C10H14N2O8P2Zn2 (space group P21/c) by r²SCAN + spin-orbit coupling => valence spin splitting 0.00 meV, valence spin splitting coefficient α 0.00 eV Å, conduction spin splitting 0.00 meV, conduction spin splitting coefficient α 0.00 eV Å
ZnAl2GeN4 (space group I-42m) by r²SCAN + spin-orbit coupling => valence spin splitting 0.00 meV, conduction spin splitting 0.00 meV
zinc(II) oxide (space group R3m) by r²SCAN + spin-orbit coupling => valence spin splitting 0.00 meV, conduction spin splitting 0.00 meV
In3GaO6 (space group R-3) by r²SCAN + spin-orbit coupling => valence spin splitting 0.00 meV, valence spin splitting coefficient α 0.00 eV Å, conduction spin splitting 0.00 meV, conduction spin splitting coefficient α 0.00 eV Å
Ca2InTaO6 (space group C2/m) by r²SCAN + spin-orbit coupling => valence spin splitting 0.00 meV, valence spin splitting coefficient α 0.00 eV Å, conduction spin splitting 0.00 meV, conduction spin splitting coefficient α 0.00 eV Å
PbZrF6 (space group Fm-3m) by r²SCAN + spin-orbit coupling => valence spin splitting 0.00 meV, valence spin splitting coefficient α 0.00 eV Å, conduction spin splitting 0.00 meV, conduction spin splitting coefficient α 0.00 eV Å
Y4Te3S4 (space group C2/m) by r²SCAN + spin-orbit coupling => valence spin splitting 0.00 meV, valence spin splitting coefficient α 0.00 eV Å, conduction spin splitting 0.00 meV, conduction spin splitting coefficient α 0.00 eV Å
CaY2F8 (space group Fmm2) by r²SCAN + spin-orbit coupling => valence spin splitting 9 meV, conduction spin splitting 0.00 meV
Tl3IrF6 (space group Immm) by r²SCAN + spin-orbit coupling => valence spin splitting 0.00 meV, valence spin splitting coefficient α 0.00 eV Å, conduction spin splitting 0.00 meV, conduction spin splitting coefficient α 0.00 eV Å
C14H10Br2Cu2N4 (space group C2/c) by r²SCAN + spin-orbit coupling => valence spin splitting 0.00 meV, valence spin splitting coefficient α 0.00 eV Å, conduction spin splitting 0.00 meV, conduction spin splitting coefficient α 0.00 eV Å
Cs2ThS3 (space group C2/m) by r²SCAN + spin-orbit coupling => valence spin splitting 0.00 meV, valence spin splitting coefficient α 0.00 eV Å, conduction spin splitting 0.00 meV, conduction spin splitting coefficient α 0.00 eV Å
KNa4SbO5 (space group C2/m) by r²SCAN + spin-orbit coupling => valence spin splitting 0.00 meV, valence spin splitting coefficient α 0.00 eV Å, conduction spin splitting 0.00 meV, conduction spin splitting coefficient α 0.00 eV Å
Zn3GeTe2F6 (space group C2) by r²SCAN + spin-orbit coupling => valence spin splitting 7 meV, valence spin splitting coefficient α 0.30 eV Å, conduction spin splitting 0.00 meV
Tl2SnAs2S6 (space group P-3) by r²SCAN + spin-orbit coupling => valence spin splitting 0.00 meV, valence spin splitting coefficient α 0.00 eV Å, conduction spin splitting 0.00 meV, conduction spin splitting coefficient α 0.00 eV Å
indium orthoborate (space group Pnma) by r²SCAN + spin-orbit coupling => valence spin splitting 0.00 meV, valence spin splitting coefficient α 0.00 eV Å, conduction spin splitting 0.00 meV, conduction spin splitting coefficient α 0.00 eV Å
Sr2(Se2O5)(SeO3) (space group P-1) by r²SCAN + spin-orbit coupling => valence spin splitting 0.00 meV, valence spin splitting coefficient α 0.00 eV Å, conduction spin splitting 0.00 meV, conduction spin splitting coefficient α 0.00 eV Å
C12H13NO3 (space group P21) by r²SCAN + spin-orbit coupling => valence spin splitting 0.00 meV, conduction spin splitting 0.00 meV
Sr2NiH4 (space group Pmmn) by r²SCAN + spin-orbit coupling => valence spin splitting 0.00 meV, valence spin splitting coefficient α 0.00 eV Å, conduction spin splitting 0.00 meV, conduction spin splitting coefficient α 0.00 eV Å
Ag3Cl3F2 (space group Cm) by r²SCAN + spin-orbit coupling => valence spin splitting 14 meV, valence spin splitting coefficient α 0.06 eV Å, conduction spin splitting 19 meV
C24H20I2N4O10 (space group P-1) by r²SCAN + spin-orbit coupling => valence spin splitting 0.00 meV, valence spin splitting coefficient α 0.00 eV Å, conduction spin splitting 0.00 meV, conduction spin splitting coefficient α 0.00 eV Å
sodium zirconium arsenate (space group R-3c) by r²SCAN + spin-orbit coupling => valence spin splitting 0.00 meV, valence spin splitting coefficient α 0.00 eV Å, conduction spin splitting 0.00 meV, conduction spin splitting coefficient α 0.00 eV Å
SrYAgS3 (space group Pnma) by r²SCAN + spin-orbit coupling => valence spin splitting 0.00 meV, valence spin splitting coefficient α 0.00 eV Å, conduction spin splitting 0.00 meV, conduction spin splitting coefficient α 0.00 eV Å
Na3BiSc2Se6 (space group C2/m) by r²SCAN + spin-orbit coupling => valence spin splitting 0.00 meV, valence spin splitting coefficient α 0.00 eV Å, conduction spin splitting 0.00 meV, conduction spin splitting coefficient α 0.00 eV Å
Ca2O(OH)2 (space group P-3m1) by r²SCAN + spin-orbit coupling => valence spin splitting 0.00 meV, valence spin splitting coefficient α 0.00 eV Å, conduction spin splitting 0.00 meV, conduction spin splitting coefficient α 0.00 eV Å